First-principles data

At the rev-vdW-DF2 level, NH3(a) → NH2(a) + H(a) on the Mo(321) surface with a preadsorbed chlorine density of 7.2 atoms/nm² (surface cell area 1.11 nm²) shows a N–H distance in the transition state, breaking bond of 1.37 Å, a TS imaginary mode frequency with a frozen slab (absolute value) of 1333 cm^-1, a net atomic Bader charges summed over the adsorbate in the transition state of -0.26 e and a ZPVE correction to the forward barrier height of -0.19 eV. At the rev-vdW-DF2 level, the surface reaction Hf(NH2)Br2_ads → Hf(NH)Br2_ads + H_ads on HfN(100), Hf/N termination (remark: the barrier may be too low, as DFT didn't follow the whole path) shows a N–H distance in the transition state, breaking bond of 1.33 Å, a TS imaginary mode frequency with a frozen slab (absolute value) of 1297 cm^-1, a net atomic Bader charges summed over the adsorbate in the transition state of -0.78 e and a ZPVE correction to the forward barrier height of -0.17 eV. According to rev-vdW-DF2, the reaction NH3* → NH2* + H* on Al/Co-terminated CoAl(110) precovered with 6.6 Al(CH3) per nm² (0.91 nm² cell) (remark: the layer rearranges into a higher form than its reference, and a lower one may exist) has a N–H distance in the transition state, breaking bond of 1.37 Å, a TS imaginary mode frequency with a frozen slab (absolute value) of 1060 cm^-1, a net atomic Bader charges summed over the adsorbate in the transition state of -0.37 e and a ZPVE correction to the forward barrier height of -0.17 eV.